DFT results

rev-vdW-DF2 predicts that an ordered monolayer of the thiol C7H8S (R-SH → RS* + H*, R = benzyl, H* on a surface anion) on bare rutile SnO2(110) (4.66 molecules per nm², 2 per cell) (remark: this kind of calculation missed its lab check; sensitive to the slab's thickness; such tilts were far too large) has a mean chain tilt from the substrate normal of 13 °.
rev-vdW-DF2 predicts that an ordered monolayer of the carboxylic acid C11H5F17O2 (R-COOH → RCOO* + H*, R = 1H,1H,2H,2H-perfluorodecyl, H* on a surface anion) on pristine (001) facet of monoclinic-phase ZrO2 (coverage 2.48 molecules nm⁻², 2 per surface cell) (remark: this kind of calculation missed its lab check; such tilts were far too large; includes a rearrangement of the surface) has a mean chain tilt from the substrate normal of 51.5 °.